First-principles data

| formula | space group | case | method | result |
|---|---|---|---|---|
| Hf3GeSi2O12 | C2/c | - | r²SCAN | volume 10 A^3/atom |
| WLuN3 | C2/c | - | r²SCAN | E_form -1.2 eV/atom |
| MoTaTi2C4 | I-4m2 | - | r²SCAN | shear modulus G 224 GPa; modulus of elasticity 540 GPa |
| Ta3Ti13KC11O8 | P3m1 | - | r²SCAN | theoretical density 5.36 g/cc; formation energy ΔE_cp relative to the most competing phases 93 meV atom⁻¹; energy of cohesion 7.03 eV/atom; density of states at the Fermi level 0.27 per eV per atom |
| NbIrBa2O6 | P6_3mc | - | HSE06 | net magnetic moment μ 0.0 μ_B/atom |
| SmTiO2N | Pc | - | r²SCAN | volume 12 A^3/atom |
| GaNb4S8 | R3m | (11-20) surface | r²SCAN | surface energy γ 0.8 J m⁻² |
| BaTh2W6Si6C3 | Cmmm | - | r²SCAN | theoretical density 10.74 g/cc; formation energy ΔE_cp relative to the most competing phases 70 meV atom⁻¹; energy of cohesion 6.58 eV/atom; density of states at the Fermi level 0.34 per eV per atom |